- glassy InGaZnO<sub>4</sub>, In atom (neighbours O at 2.09, 2.13, 2.17 and 2.20 Å; nearest metal In at 3.14 Å; 2.19 Å from the defect) with the most spin in its sphere at an O vacancy (charge +1; the missing O was bonded to 2 In, 1 Ga and 1 Zn; nearest metals In at 2.1 Å, In at 2.2 Å, Ga at 2.4 Å, Zn at 2.5 Å and In at 3.2 Å): HSE06 on r²SCAN geometries (remark: a learned potential made the glass; this form is never the stable one in HSE06) net s spin on the atom (in its PAW sphere) 0.095 electrons, net p spin on the atom (in its PAW sphere) 0.048 electrons, net d spin on the atom (in its PAW sphere) 0.011 electrons
- the aqueous cleavage of the Si-Si bond of SiH2(OH)-SiH2OH (a cluster model of silicon) by F⁻, 3 further explicit waters, etchant at 1 mol/L, associative path: r²SCAN-D4/SMD//B3LYP-D4 (remark: this method missed its lab check; in ωB97M-V/SMD it lies below a neighboring minimum, so is no barrier from that side) Gibbs energy of the third transition state relative to the separated reactants (H transfer, 25 °C) 42.8 kJ/mol
- aq. HO<sub>2</sub>⁻ oxidation of SiH<sub>2</sub>(OH)-Ge(SiH<sub>3</sub>)<sub>3</sub> (Si-Ge bond, cluster model for SiGe), stepwise oxidative pathway, 1 M etchant, 3 added explicit waters: ωB97M-V/SMD//B3LYP-D4 (remark: this method missed its lab check) Gibbs energy of the reactant complex relative to the separated reactants (25 °C) -10.1 kJ/mol, Gibbs energy of the first transition state relative to the separated reactants (Si-O forms, 25 °C) 21.0 kJ/mol, Gibbs energy of the intermediate relative to the separated reactants (adduct, 25 °C) -12.8 kJ/mol, Gibbs energy of the second transition state relative to the separated reactants (Ge-O forms, Si-Ge breaks, O-O breaks and H transfer, 25 °C) 7.3 kJ/mol, Gibbs energy of the product complex relative to the separated reactants (25 °C) -440.5 kJ/mol
- elementary step SiCl<sub>3</sub>I* + * → SiCl<sub>3</sub>* + I* on tetragonal MoSi<sub>2</sub>(112) with Si termination: r²SCAN+rVV10//rev-vdW-DF2 (remark: not checked against measurements) reaction energy (each species adsorbed separately) -1.70 eV
- slab model of the orthorhombic Pca21 HfO<sub>2</sub> (001) surface (free-standing, 6 cation layers), P ∥ c, NH<sub>2</sub>⁻(ads) on the P+ face and H⁺(ads) on the P− face, 1 of each per 26 Å² cell: one-shot HSE06 on r²SCAN+rVV10 orbitals and geometries (remark: not checked against measurements; sensitive to the arrangement of H; the k-mesh can miss a band edge) electron affinity (from the bulk band edge, polarization's positive face) 0.06 eV, electron affinity (from the bulk band edge, polarization's negative face) 1.35 eV
- a 5-atom Co cluster on bare Si(100), with buckled dimers (p(2×2)), lowest form found, unreacted with the surface: GGA-PBEsol (remark: the same calculation in r2SCAN+rVV10 missed its lab check; an atom lies within the surface; rests on an intact structure that is metastable against reacting with the surface; its magnetic state differs between methods) energy per atom relative to the bulk metal 0.30 eV, binding energy per atom against free atoms (positive if bound) 5.52 eV
- low-cristobalite SiO<sub>2</sub> (101) facet terminated by single silanols at 4.9/nm², Hf atom (in C6H15HfO3; bonded to 3 O, and to 2 O of the surface) of the adsorbed product of the step O-Hf(OiPr)3* + H2O → O-Hf(OH)(OiPr)2* + iPrOH (earlier: Hf(OiPr)4 monomer binds at O-H and loses OiPr as iPrOH), coverage 0.61 × 10¹⁴ cm⁻²: PBEsol ΔSCF on r²SCAN+rVV10 geometries (remark: its lab check passed, but had no case like this; its calibration, in a metal, may not carry over; the product may have lower forms; less sure for a transition metal in a compound) core-level Hf 4f7/2 binding energy (from the vacuum level of the adsorbate-free surface, calibrated to one measured line) 21.89 eV
- dissociative (e,2e) reaction of gas-phase RhF yielding Rh⁺ and atomic F: B2GP-PLYP-D3(BJ)//ωB97X-D3(BJ) (remark: not checked against measurements; an atom's spin-orbit lowering may be too small) thermochemical threshold energy at 0 K 11.30 eV
- a single Au adatom at an A step (with a square microfacet) of Al(111): GGA-PBEsol (remark: the same calculation in r2SCAN+rVV10 missed its lab check on metal adatoms) adsorption energy at the step's foot, from the free atom (negative if bound) -4.572 eV
- amorphous 4:2:3 indium-gallium-zinc oxide, O atom (bonded to 3 In and 1 Ga; 3.76 Å from the defect) at an O vacancy holding one H (charge +1; as H on metal; the missing O was bonded to 2 In and 2 Zn; nearest metals Zn at 1.8 Å, Zn at 1.9 Å, In at 2.0 Å, In at 2.6 Å and In at 3.7 Å): r²SCAN (remark: such values missed their lab check; a learned potential made the glass) quadrupole coupling C_Q of ¹⁷O 2.34 MHz, field-gradient asymmetry η 0.19
- H<sub>2</sub>SO<sub>4</sub>-facilitated splitting of the Si–N linkage of Si(NHSiH<sub>3</sub>)<sub>2</sub>(OH)-NHSiH<sub>3</sub> (a molecular model of silicon nitride) by water in aqueous media, microsolvated by 3 additional H2O, c(preassociated etchant) = 1 mol/L, associative path: ωB97M-V/C-PCM//B3LYP-D4 (remark: this method missed its lab check; ωB97M-V's Si-N barriers are far below those from measured etch rates) Gibbs energy barrier at 25 °C (largest rise from the reactants or any minimum reached first) 33.5 kJ/mol, log10 of the Eyring rate per bond in s⁻¹ (25 °C, 1 mol/L of preassociated etchant) 6.9
- the reaction CH3CH(CH2)CH3* → CH3C(CH2)CH3* + H* on Al/Ir-terminated IrAl(110): r²SCAN+rVV10//rev-vdW-DF2 (remark: not checked against measurements) reaction energy (each species adsorbed separately) -0.73 eV
- cubic NiSi<sub>2</sub> [#225], freestanding 1.14-nm-thick (110)-oriented thin film, 6 ML thick: RPBE on rescaled r²SCAN geometries density of states at the Fermi level 0.229 states/(eV atom)
- clean Ru(0001), reaction Ru(chd)(CO)3 → Ru(chd)(CO)2* + CO* (Ru(chd)(CO)3 = tricarbonyl(1,3-cyclohexadiene)ruthenium) at a full inhibitor layer of butylphosphonic acid (bound by BuPO3H2 → PC4H10O3* + ½ H2; 5.7 per nm²), at a gas pressure of 10 Pa, in a 1.57 nm² simulation cell: transition-state theory on r²SCAN+rVV10 (remark: not checked against measurements; a surface atom is drawn up, over an unknown barrier; from a constrained structure, not a true saddle; other bonds change too; the final products' energy is unknown; the reference layer relaxed to a lower form; the top may be a constrained point on the way into the layer; with estimated vibrations) log10 of the net rate per site in s⁻¹, ignoring competing reactions (150 °C) -73.6, log10 of the net rate per site in s⁻¹, ignoring competing reactions (250 °C) -60.3, log10 of the net rate per site in s⁻¹, ignoring competing reactions (350 °C) -51.2
- gas-phase ion-pair formation e⁻ + GaMe2(dmae) → GaMe2⁻ + dmae⁺ (rearranged) + e⁻, dmae: 2-dimethylaminoethoxo: ωB97M-V//ωB97X-D3(BJ) (remark: not checked against measurements) thermochemical threshold energy at 0 K 8.58 eV
- clean Mo(110), reaction C6H9* + H2O → hexyne + OH* at a full inhibitor layer of 3-hexyne (bound by hexyne → C6H9* + ½ H2; 3.3 per nm²), slab cell with a surface area of 1.54 nm²: r²SCAN+rVV10 (remark: this method missed its lab check on layers' densities and losses) activation barrier (from the adsorbed state) 0.49 eV, transition-state energy (relative to the separated reactants) -0.03 eV, reaction energy (from the separated reactants to the adsorbed products) -1.09 eV, reaction energy (from the separated reactants to the separated products) 1.12 eV, desorption energy of the gaseous product 2.21 eV